According to r2SCAN+rVV10 with HSE06 band edges, Pm-3m Sc3InN(110) on I4/mmm Pr2O2Te(103) (remark: this method failed a lab check: a barrier's change between two metals on one substrate; 4f levels left out) has an electron barrier height of 0.44 eV and a hole barrier height of 1.81 eV.